Within GGA-PBE, an As_P (q = 0) center (site 3 of 3) in a sheet of AsP (36-atom host supercell) is found to have an electron affinity of 3.94 eV.